Relaxed structures from a DFT study of these cases:
- bulk polar (Pca21) Hf0.5Zr0.5O2; ordered alloy, stress-free
- bulk bcc Mo; stress-free
- a shorted capacitor of polar (Pca21) Hf0.5Zr0.5O2 (001) between Mo(110) electrodes; 8 cation planes thick, ordered alloy, bcc Mo strained to fit the film, abrupt single-domain model

They can include metastable forms, forms that only their symmetry keeps from distorting, and reference structures, such as a clean host or a free molecule. Many lattices were held, and may come from another functional. Learned potentials proposed many of the starting structures, and made any amorphous part.

A periodic stack of film and electrode (24 Hf, 55 Mo, 96 O and 24 Zr atoms), relaxed in r2SCAN+rVV10 with its third lattice vector free:
199
Lattice="5.2453 0 0 0.0046 15.1053 0 1.6815 2.6659 31.6115" pbc="T T T"
Hf 5.16 5.003 0.05
O 0.832 1.587 0.579
O 3.444 5.988 0.631
O 3.44 11.034 0.648
O 0.814 11.629 0.733
O 3.512 0.97 0.772
O 0.869 6.601 0.806
O 1.472 3.96 1.083
O 4.065 8.59 1.138
O 4.105 3.603 1.198
O 1.426 9.075 1.155
O 4.065 13.62 1.175
O 1.422 14.113 1.177
Hf 0.223 2.572 2.425
Zr 2.814 4.999 2.449
Zr 2.832 10.045 2.443
Hf 0.219 7.686 2.477
Hf 0.224 12.691 2.463
Zr 2.855 15.012 2.498
O 1.98 1.632 3.132
O 4.615 0.93 3.217
O 4.584 5.984 3.161
O 1.964 6.683 3.202
O 4.604 11.017 3.192
O 1.98 11.727 3.189
O 3.881 3.615 3.695
O 1.233 3.979 3.655
O 3.897 8.659 3.701
O 1.264 9.049 3.713
O 3.922 13.662 3.738
O 1.272 14.064 3.738
Zr 2.511 2.612 4.975
Hf 5.122 4.961 4.961
Zr 2.509 7.663 5.001
Hf 5.128 10.007 4.993
Zr 2.506 12.692 5.025
Hf 5.134 15.025 5.018
O 3.361 0.895 5.676
O 0.74 1.625 5.688
O 3.372 5.939 5.661
O 0.732 6.664 5.686
O 3.373 10.981 5.692
O 0.746 11.695 5.731
O 4.084 3.589 6.23
O 1.439 3.994 6.21
O 4.084 8.636 6.246
O 1.437 9.035 6.248
O 4.08 13.659 6.28
O 1.437 14.065 6.283
Hf 5.467 2.627 7.504
Zr 2.841 4.969 7.502
Hf 5.465 7.663 7.506
Zr 2.837 10.018 7.528
Hf 5.474 12.712 7.549
Zr 2.853 15.048 7.549
O 4.625 0.916 8.212
O 1.993 1.67 8.173
O 4.611 5.96 8.195
O 1.992 6.702 8.166
O 4.61 11.01 8.237
O 1.979 11.725 8.247
O 3.913 3.593 8.761
O 1.27 4.007 8.753
O 3.912 8.644 8.774
O 1.269 9.038 8.773
O 3.924 13.664 8.815
O 1.28 14.076 8.827
Zr 2.499 2.616 10.044
Hf 5.12 4.955 10.019
Zr 2.508 7.649 10.029
Hf 5.139 10.007 10.032
Zr 2.507 12.717 10.099
Hf 5.121 15.036 10.079
O 0.703 1.667 10.681
O 3.347 5.923 10.671
O 0.71 6.691 10.686
O 3.335 15.973 10.688
O 3.388 10.988 10.751
O 0.744 11.691 10.811
O 4.063 3.587 11.287
O 1.413 4.016 11.281
O 4.086 8.647 11.301
O 1.44 9.036 11.3
O 4.071 13.651 11.356
O 1.425 14.081 11.376
Zr 2.841 4.96 12.546
Hf 5.471 7.652 12.528
Hf 5.468 2.632 12.551
Zr 2.844 10.009 12.551
Hf 5.486 12.72 12.619
Zr 2.871 15.082 12.628
O 2.048 1.759 13.084
O 2.01 6.736 13.135
O 4.704 15.954 13.146
O 4.632 5.936 13.164
O 2.018 11.742 13.257
O 4.568 11.04 13.433
O 3.931 3.576 13.807
O 1.284 4.045 13.815
O 3.917 8.63 13.828
O 1.287 9.05 13.839
O 3.987 13.648 13.887
O 1.319 14.074 13.941
Hf 5.079 4.983 15.049
Zr 2.456 2.674 15.058
Zr 2.455 7.577 15.063
Hf 5.122 9.879 15.086
Zr 2.541 12.726 15.112
Hf 5.08 15.076 15.144
O 3.201 15.905 15.39
O 5.88 1.771 15.461
O 3.246 5.835 15.563
O 5.874 6.742 15.635
O 1.023 11.487 15.727
O 3.993 3.565 16.344
O 3.945 8.602 16.349
O 3.824 11.195 16.304
O 1.269 4.108 16.377
O 3.946 13.695 16.428
O 1.366 8.971 16.45
O 1.307 13.918 16.474
Hf 5.291 12.416 17.334
Hf 5.437 2.649 17.468
Zr 2.712 15.179 17.474
O 4.796 15.806 17.549
Zr 2.838 4.826 17.635
Hf 5.377 7.694 17.626
O 2.165 2.027 17.673
Zr 2.806 9.876 17.666
O 4.256 6.131 18.024
O 1.705 11.498 18.328
O 1.59 6.386 18.369
Mo 4.985 15.491 19.556
Mo 2.374 2.404 19.781
Mo 6.084 10.316 19.994
Mo 3.156 11.842 20.029
Mo 4.476 3.447 20.127
Mo 1.69 4.997 20.136
Mo 4.192 6.248 20.134
Mo 1.51 7.698 20.099
Mo 3.853 9.019 20.114
Mo 5.531 13.139 20.189
Mo 2.808 14.508 20.154
O 5.41 16.734 21.066
Mo 2.291 9.762 22.243
Mo 4.669 11.07 22.243
Mo 1.803 12.439 22.238
Mo 1.283 15.244 22.235
Mo 3.646 16.586 22.194
Mo 3.241 4.277 22.292
Mo 5.629 5.654 22.267
Mo 2.77 7.021 22.29
Mo 5.17 8.362 22.265
Mo 4.173 13.797 22.264
Mo 6.231 2.992 22.355
Mo 2.294 2.21 24.422
Mo 4.668 3.577 24.448
Mo 6.097 10.426 24.441
Mo 3.237 11.803 24.428
Mo 5.625 13.171 24.431
Mo 2.737 14.539 24.402
Mo 5.135 15.933 24.414
Mo 1.825 4.98 24.5
Mo 4.214 6.329 24.468
Mo 1.357 7.713 24.452
Mo 3.723 9.074 24.467
Mo 6.09 2.908 26.639
Mo 3.236 4.278 26.647
Mo 2.748 6.991 26.639
Mo 5.133 8.362 26.649
Mo 4.182 13.86 26.575
Mo 6.606 15.241 26.586
Mo 3.734 16.595 26.59
Mo 5.623 5.606 26.671
Mo 2.307 9.796 26.674
Mo 4.668 11.149 26.655
Mo 1.788 12.491 26.656
Mo 5.121 15.83 28.621
Mo 2.388 17.357 28.639
Mo 6.625 7.701 28.73
Mo 3.82 9.022 28.675
Mo 5.591 13.268 28.716
Mo 4.145 6.194 28.832
Mo 3.256 11.983 28.84
Mo 2.68 14.544 28.833
Mo 4.712 3.461 28.881
Mo 1.666 4.797 28.907
Mo 6.086 10.333 28.891
O 3.049 7.657 30.088
O 5.851 6.387 30.227
O 5.104 11.849 30.219
O 2.43 16.123 30.35
O 2.357 11.012 30.425
O 5.03 16.979 30.386
Zr 4.162 10.324 31.54
Zr 4.142 15.379 31.541
Hf 6.779 17.653 31.521
Zr 4.296 5.201 31.593
Hf 6.791 12.671 31.557
